Calculated properties

| Formula | Space group | Functional | Voigt–Reuss–Hill shear modulus [GPa] | Young's modulus E in the Hill approximation [GPa] | Elastic modulus C11 [GPa] | Elastic modulus C12 [GPa] | Elastic modulus C44 [GPa] | Poisson's ratio (Hill) |
|---|---|---|---|---|---|---|---|---|
| CsMoF3 | Pm-3m | DFT (PBEsol) | 24.96 | 68.51 | 150.3 | 59.13 | 16.28 | 0.372 |